Simulation summary

compound & case & method & remark & triplet–quintet electronic energy gap, E(triplet) − E(quintet) [eV] \\
\hline
gaseous MoCl3(NCMe)2⁻ & quintet, in loosely held pieces, anion of: bis(acetonitrile)trichloromolybdenum & B2GP-PLYP-D3(BJ)//ωB97X-D3(BJ) & a ground state's spin is unsure & -0.04 \\